First-principles data

crystal	system	theory	remark	quadrupole coupling C_Q of ¹⁷O [MHz]	field-gradient asymmetry η
amorphous In-Zn oxide (In:Zn = 1:3)	O atom (bonded to 2 In and 1 Zn; 3.68 Å from the defect) at interstitial H (charge -1; as a hydroxyl; nearest metals Zn at 2.3 Å, Zn at 2.5 Å, Zn at 2.7 Å, In at 2.7 Å and In at 2.7 Å)	r2SCAN meta-GGA	such values missed their lab check; a learned potential made the glass; it may ionize in a larger cell; metals trap two of the electrons, and in HSE06 such forms are almost never as stable as charge +1	3.96	0.79